First-principles data

Task: estimate the GGA-PBEsol result for a neutral Ge vacancy (next to 2 Ge, 3 Si and 5 W) in W4MoGe5Si5 (Cm) (30-atom cell, from the pure elements).
Answer: defect formation enthalpy ΔHf 1.9 eV

Task: estimate the TM result for a (001) slab of AuSbSn (P213) (13.3 Å thick film).
Answer: work function φ 4.3 eV

Task: estimate the HSE result for a neutral Cr-on-Ir antisite (site 1 of 2) in CrIr2Rh (I-4m2) (32-atom cell) (remark: doubtful).
Answer: total spin magnetic moment of the cell 22.28 μ_B and highest spin magnetic moment among all atomic sites 3.163 μ_B

Task: estimate the sX-LDA result for the (11-20) surface of ZnAl4As4Se (R3m) (6.0 Å film).
Answer: electron affinity 5.0 eV

Q: What does r²SCAN give for Co substituting for Ag in Ag2IrF6 (P-31m) (1 in 6)?
A: The near-Fermi-level density of states (DOS, window half-width ≈ 0.4 eV) is 0.356 states/eV per atom, the spin polarisation in the vicinity of the Fermi level is -65.77 %, the total spin magnetic moment of the cell is 5 μ_B and the highest spin magnetic moment among all atomic sites is 2.725 μ_B.

Q: What does r²SCAN give for a (100) slab of Ag3Co5 (Imm2) (3.9 Å thick film)?
A: The near-Fermi-level density of states (DOS, window half-width ≈ 0.2 eV) is 0.593 states/eV per atom, the spin polarisation in the vicinity of the Fermi level is -41.77 % and the highest spin magnetic moment among all atomic sites is 2.145 μ_B.

Q: What does GGA-PBEsol give for a (100) slab of Al7Ga5 (C2/m) (19.7 Å thick film)?
A: The computed VBM–CBM gap is 0.0 eV.

Task: estimate the WC result for a (100) slab of CuInMg4 (C2/c) (7.6 Å thick film) (remark: doubtful: it includes the strain energy of another functional's geometry).
Answer: specific surface energy 1.0 J m⁻²